Calculated properties

We ran B3LYP-D4/C-PCM on the third transition state for In–P bond cleavage in In(OH)$_2$(H$_2$O)-PH$_2$ (InP cluster model) by HCl in water (3 further explicit waters, etchant at 1 mol/L, its parts already together, a path on which the metal first binds the new group; at this point: In-P breaks) and found that its distance between the central In and the leaving P is 3.661 Å and its unsigned wavenumber of the imaginary mode is 62 cm^-1.

When the gas-phase dissociation BiPh → Bi + Ph is calculated with r2SCAN-D4//ωB97X-D3(BJ) (remark: not checked against measurements), the energy required to break the bond at T = 0 K is 2.14 eV.

When an isolated neutral Ni–Hg atom pair (lowest electronic state found, positive if the Hg end is positive) is calculated with scalar-relativistic r2SCAN, the electric dipole moment at an internuclear distance of 2.4 Å is 0.71 D.

When Sn in place of one Ru atom 3.0 Å below the Ru(10-10) surface is calculated with r2SCAN+rVV10 on rescaled rev-vdW-DF2 geometries (remark: the same calculation in rev-vdW-DF2 missed its lab check on pure metals), the ΔE$_{sub}$ for host + α-Sn(s) → Sn-substituted host + Ru(s) is 0.91 eV and the impurity segregation energy, E(this site) − E(same site type 4.6 Å deep) is 0.16 eV.

When the gas-phase electron-impact dissociative ionization Zn(OSiH$_3$) + e⁻ → Zn⁺ + SiH$_3$O + 2e⁻ is calculated with ωB97M-V//ωB97X-D3(BJ) (remark: not checked against measurements), the thermochemical onset at 0 K is 11.42 eV.

When gaseous CH3CH2CH2CH3 (10 Pa in 100 Pa of N2) is calculated with unimolecular rate theory on CCSD(T)//PBE0-D3(BJ) (remark: the same calculation in ωB97M-V missed its lab check on main-group rates; faster routes may be missing), the upper-limit log10 k$_{tot}$ (k$_{tot}$ in s⁻¹), single-step unimolecular dissociation, all channels, 100 °C is -30.4, the upper-limit log10 k$_{tot}$ (k$_{tot}$ in s⁻¹), single-step unimolecular dissociation, all channels, 200 °C is -19.6, the upper-limit log10 k$_{tot}$ (k$_{tot}$ in s⁻¹), single-step unimolecular dissociation, all channels, 300 °C is -12.6, the upper-limit log10 k$_{tot}$ (k$_{tot}$ in s⁻¹), single-step unimolecular dissociation, all channels, 400 °C is -7.6 and the lower bound on the temperature at which the total one-step unimolecular decomposition rate reaches 0.01 s⁻¹ is 575 °C.

We ran r2SCAN + dilute-defect thermodynamics on Al3V [I4/mmm] (0.2 at.% excess Al, D022 structure) (remark: this method missed its lab check on diffusion in compounds) and found that its Q$_{eff}$ for basal-plane diffusion via Al vacancies at 300 °C, E$_f$ + E$_m$ is 3.21 eV.

We ran r²SCAN on Ga_i in amorphous SiO$_2$ (charge +2, Fermi level at mid-gap, mean over cells' lowest sites) (remark: not checked against measurements; a learned potential made the glass) and found that its heat of solution relative to bulk Ga is 4.02 eV and its solution energy with a gas-phase Ga atom as reference is 1.18 eV.

When the reaction Zr* + 4 F* + 3 C2H6(g) → Zr vacancy + ZrF(C2H5)3(g) + 3 HF(g) at a top Zr atom (originally bonded to 6 F) on ZrF$_4$(100) in the β phase (1.54 nm² cell) is calculated with rev-vdW-DF2//r2SCAN+rVV10 (remark: r2SCAN+rVV10 missed its lab check on which materials etch), the overall reaction energy per removed atom is 10.02 eV.

When a 6-atom Nb cluster on monolayer MoS2 (unreacted with the surface) is calculated with GGA-PBEsol (remark: the same calculation in r2SCAN+rVV10 missed its lab check), the energy of the heaped or upright form less the flat-lying form is -2.09 eV.

We ran LDA on AlN in the flat-layer P6_3/mmc-type hexagonal structure (planarity imposed), with Ca on 16.7% and Hf on 16.7% of cation sites (stress-free, one quasi-random Al32Ca8Hf8N48 cell) (remark: the same calculation in HSE06 missed its lab check) and found that its calculated energy band gap (counting any defect levels) is 0.82 eV.

We ran rev-vdW-DF2//r2SCAN+rVV10 on the etch step *Al + *NH2 + HF(g) + H2O(g) → *Al-F + H2O(g) + NH3(g) (HF turning NH2 into NH3, with H2O as the proton's relay) on AlN(0001), with NH2 on three in four of the top Al atoms and NH3 on the rest (1.00 nm² cell) (remark: not checked against measurements; the polar slab has an unscreened field) and found that its co-adsorption energy of the two reactant molecules (negative if bound) is -1.02 eV, its reaction energy from separated reactants to separated products is -1.66 eV and its reaction energy from separated reactants to adsorbed products is 0.35 eV.

When a free-standing (100) film of 6 cation layers cut from antipolar orthorhombic (Pbca) ZrO2 (indexed on a 10.1 × 5.3 × 5.1 Å cell, with 2 H2O taken up on each face per 27 Å² cell) is calculated with HSE06 on r2SCAN+rVV10 geometries (remark: this method missed its lab check; sensitive to the arrangement of H; the k-mesh can miss a band edge), the ionization energy (IE) from the bulk VBM to the mean vacuum level of the two faces is 8.12 eV.

We ran HSE06-D3(BJ)//r2SCAN+rVV10 on trimethylaluminium adsorbed on a full inhibitor layer of bis(dimethylamino)dimethylsilane (bound by SiMe2(NMe2)2 + H* → SiC4H12N* + C2H7N; 1.8 per nm²) on amorphous Al$_2$O$_3$ with 7.2 OH/nm² (1.11 nm² cell) (remark: not checked against measurements; one patch of a glass that a learned potential made; the slab has a lower form) and found that its non-dissociative adsorption energy (negative if bound) is -1.69 eV.

When *CH$_3$CH(CH$_3$)NH → *CH$_3$CH(CH$_3$)N + *H on the Ni/Si-terminated NiSi(111) facet is calculated with rev-vdW-DF2 (remark: not checked against measurements), the reaction energy for separately adsorbed reactants and products is -0.30 eV.

When an As dangling bond (backed by one As, one Ga and one In) with added Cl near the interface of Al2O3 on As-terminated In0.5Ga0.5As(001) (0.9 Å into the In0.5Ga0.5As from interface 1, the upper As-terminated (001) face of In0.5Ga0.5As against Al2O3) is calculated with HSE (remark: one site in one model; the carrier is trapped on other atoms nearby; the site was built around H, so may be tight; a lower structure may be missing; the passivant doesn't stay bonded at the defect; the defect moves or rebonds away from this site; not checked against measurements), the binding energy (BE) relative to gas-phase atomic Cl (E$_F$ − E$_{VBM}$ = 0 in In$_{0.5}$Ga$_{0.5}$As, positive means bound) is 2.81 eV.

We ran PBEsol + Landauer transport on the C11b MoSi$_2$(110)/O/C11b MoSi$_2$(110) junction with 7.1 O atoms/nm² (listed from the bottom up, close-packed rows parallel) (remark: the same calculation in r2SCAN missed its lab check on sharp joins of pure metals; an idealized interface; sensitive to the cell, as the crystal has few channels; a lower structure may exist) and found that its ASR (area-specific resistance) is 14.4 fΩ m², its average electron reflection coefficient is 63.6 % and its specific Landauer conductance (per unit area) is 0.04415 ×10¹⁵ S/m².

When one Cu atom on free-standing pristine monolayer 1H-MoS2 (where it lands) is calculated with r2SCAN+rVV10 (remark: this method missed its lab check), the out-of-plane distance from the centre plane of the sheet is 2.74 Å.

We ran DD-r2SCAN on the V$_\text{O}$-Nb$_\text{Hf}$ associate in monoclinic hafnia (on the O site with 3 Hf neighbours at a mean 2.08 Å, net spin 1 μB at charge -2 and 2 μB at charge -3, in a metastable form at charge -2) (remark: a lower electronic state was found; the spin is unsure; the host also self-traps holes; such values missed their lab check) and found that its photoluminescence linewidth at 0 K for recombination of a valence-band hole with the defect in charge state -3 is 0.43 eV.

We ran transition-state theory on r2SCAN+rVV10 on the reaction Si-H* + RuCpEt(CO)2 → Si-RuEt(CO)2* + CpH (RuCpEt(CO)2 = dicarbonyl(cyclopentadienyl)(ethyl)ruthenium) on Si(100)-(2×1), with one H on each dimer atom (1.18 nm² cell, gas at 10 Pa) (remark: not checked against measurements) and found that its −k$_B$ d ln k$_{des}$/d(1/T) of the gaseous product at 250 °C is 0.57 eV, its log10 A (s⁻¹) for desorption of the gaseous product at 250 °C is 17.7 and its decadic logarithm of the rate constant for release of the gaseous product from the surface in s⁻¹ at 250 °C is 12.2.

We ran harmonic transition-state theory on RPBE//rev-vdW-DF2 on C$_2$H$_2$* → CHC* + H* on Mo(110) precovered with 10.7 O/nm² (1.12 nm² cell) (remark: the layer has a lower arrangement that the search missed; the layer rearranges into a higher form than its reference, and a lower one may exist) and found that its decadic logarithm of the forward rate coefficient in s⁻¹ at 200 °C is -2.4, its decadic logarithm of the forward rate coefficient in s⁻¹ at 300 °C is 0.4 and its decadic logarithm of the forward rate coefficient in s⁻¹ at 400 °C is 2.3.

When missing O atom near the interface of amorphous Al$_2$O$_3$ with amorphous InGaZn$_4$O$_7$ (1.4 Å into the amorphous InGaZn4O7 from interface 2, total charge +1, reaction: H in the O vacancy → the vacancy + H on a nearby anion) is calculated with r²SCAN (remark: one path at one site in one model; the products have a lower arrangement; only H's modes are counted; not checked against measurements), the vibrational zero-point term in the forward activation barrier for ¹H is -0.060 eV, the forward-barrier shift from zero-point motion with deuterium is -0.043 eV, the ΔZPE of the reverse barrier with hydrogen is -0.195 eV, the ΔE$_{ZPE}$,rev (D) is -0.138 eV, the ΔZPE of reaction for H is 0.135 eV and the zero-point energy correction to the reaction energy, with deuterium is 0.095 eV.

When interstitial H in amorphous In-Ga-Zn oxide (In:Ga:Zn = 3:1:1) (168-atom sample no. 3) is calculated with HSE (remark: a learned potential made the glass; not checked against measurements; the RPA puts such levels lower in energy), the level depth E$_C$ − ε(+1/-1) with each charge at its own most stable site (charge -1 limited to the hydride form) is -1.28 eV and the +1/-1 transition level depth below the conduction band edge, from the global-minimum site of each charge state is -0.75 eV.

When an O atom (neighbours In at 2.07 Å (which has 5 O), In at 2.10 Å (6 O), In at 2.13 Å (6 O); 2.88 Å from the defect) at an O vacancy (charge 0; the missing O was bonded to 3 In; nearest metals In at 1.9 Å, In at 2.0 Å, In at 2.3 Å, In at 3.5 Å and In at 3.8 Å) in amorphous InGaZnO_x (In/Ga/Zn molar ratio 10/1/1) is calculated with r2SCAN with half a core hole (remark: such values missed their lab check; a learned potential made the glass; it may ionize in a larger cell), the O K-edge NEXAFS onset shift referenced to the same atom without the defect is -0.80 eV and the centre-of-gravity shift of the O K-edge absorption spectrum with respect to the same atom in the defect-free cell is -0.05 eV.